[ωB97X-D3(BJ)] gaseous Ti(C5Me5)(OMe), name: methoxo(pentamethylcyclopentadienyl)titanium: center-to-ligand d_min(Ti–C) = 2.319 Å, center-to-ligand d_max(Ti–C) = 2.379 Å, titanium–oxygen distance = 1.836 Å, C5Me5-Ti-O angle = 179 degrees
[PBEsol on r2SCAN+rVV10 geometries] Hf on the Zr sublattice at the 180° domain boundary on (010) in polar orthorhombic ZrO2 (Pca2_1, No. 29), tetragonal order reversed and polar layers in registry across the DW (local Pbca structure), defect charge 0, site (0, 0, 0) of the nonpolar reference cell, 1 defect/54 Å² of DW, DW propagation by O displacement across the cation plane (remark: not checked against measurements): barrier to the wall stepping through the defect in the more favourable direction = 0.691 eV, Ea for the wall step through the defect, harder direction = 0.698 eV, overall activation energy for the domain wall to cross the defect, easier direction = 0.693 eV, maximum cumulative energy rise as the domain wall passes the defect, harder direction = 0.698 eV, intrinsic domain-wall motion barrier (no defect) for the same wall area = 0.650 eV